Calculated properties

| crystal | space group | system | theory | remark | result |
|---|---|---|---|---|---|
| MnAl<sub>4</sub> | Im-3m, cubic | - | HSE | - | magnetic moment 0.00 Bohr magnetons per atom |
| VMn2Al | Fm-3m | - | r²SCAN | doubtful | formation enthalpy -0.38 eV/atom |
| K2GeAs2 | Ibam | - | rev-vdW-DF2 | - | ω<sub>max</sub>(Γ) of the simulation cell 253.1 cm-1 |
| Ga<sub>3</sub>PAs<sub>2</sub> | I-4m2, tetragonal | ε<sub>biax</sub> = -1.2% in the (001) plane | PET-MAD-S 1.6+D3(BJ) (machine-learned potential) | - | strain energy 2.261 meV per atom; mean biaxial stress (tension positive) -1.421 GPa |